Crystal  Method  Remark  Em(Mg_Ir–V_Ir) along [11̄0] [eV]  Em(Mg_Ir–V_Ir) along [332̄] [eV]
Mg diffusion along the Σ11 [11̄0] symmetric tilt boundary with a (113) boundary plane in fcc Ir  DFT (PBEsol)  the same calculation in r2SCAN missed its lab check  1.88  2.93